Within DFT-PBEsol, tin-site bismuth (site 6 of 6) in Si<sub>7</sub>GeSn<sub>6</sub> (Imm2) (1 out of 12) is found to have an energy of substitution of 1.00 eV. Within DFT-PBEsol, cadmium-site gallium (site 4 of 4) in ZnCdO<sub>2</sub> (Cm) (1 out of 8) is found to have an energy of substitution of -1.97 eV. RhPt2Zn3 (P4/mmm) was studied in DFT-r2SCAN, where its N(E) within ~0.2 eV of E<sub>F</sub> equals 0.211 states/eV per atom. Within TASK, the (11-20) face of potassium tribromide (R-3m) (10.6 Å thick layer) is found to have an ionization energy of 6.57 eV. In experiments on Sc5Si3 (P63/mcm), the band gap is 0 eV (metallic, no gap). Within optPBE-vdW, Sc<sub>5</sub>Si<sub>3</sub> (I4/mcm) is found to have a theoretical energy gap of 0.00 eV. RhLaBa<sub>2</sub>O<sub>6</sub> (Fm-3m) was studied in DFT-PBEsol, where its E<sub>form</sub> equals -2.32 eV/atom. TaCrMo4C4 (P2/m) was studied in MACE-MPA-0 (machine-learned potential), where its volume per atom equals 11.4 Å^3/atom. CrSi2-type tantalum digermanide was studied in DFT-PBEsol, where its N(E) within ~0.2 eV of E<sub>F</sub> equals 0.365 states/eV per atom. Within HISS+SOC, the (010) face of CdCa<sub>2</sub>Sb<sub>2</sub> (Pnma) (4.6 Å thick layer) is found to have an EA of 3.11 eV. Within DFT-HSE06, vanadium-site lutetium in B2 RuV (25% Lu doping) is found to have a N(E) within ~0.4 eV of E<sub>F</sub> of 0.474 states/eV per atom. Within HISS, a neutral aluminum vacancy defect (next to 4 Ag, 6 Al and 2 Cu) in Al<sub>5</sub>Cu<sub>2</sub>Ag<sub>3</sub> (Cm) (30 atoms/cell) is found to have a N(E) within ~0.4 eV of E<sub>F</sub> of 0.189 states/eV per atom. Tin-site cobalt in rock salt stannous selenide (6.25% Co doping) was studied in DFT-PBEsol (remark: doubtful: the moment doesn't fit the electron count, so bands are partly filled on this k-mesh), where its theoretical E<sub>LUMO</sub> − E<sub>HOMO</sub> equals 0.000 eV. Al<sub>2</sub>Ag<sub>3</sub>Au<sub>8</sub> (Cmmm) was studied in HSE12, where its theoretical energy gap equals 0.00 eV. Within optPBE-vdW, Mn2CoNi (I-4m2) (remark: doubtful) is found to have a N(E) within ~0.4 eV of E<sub>F</sub> of 1.070 states/eV per atom, a spin polarization near the Fermi level of -14.10 % and a largest local magnetic moment (spin contribution) of 2.388 μB. The (10-10) face of AlCu<sub>2</sub> (P-3m1) (14.2 Å thick layer) was studied in HISS (remark: doubtful: the cells may differ in a second way, such as a distortion that only some of them made, so their differences needn't come from the stated change), where its vacuum work function equals 4.29 eV. The (001) surface of NiSbTe (P213) (12.5 Å film) was studied in HSEsol, where its vacuum work function equals 4.79 eV.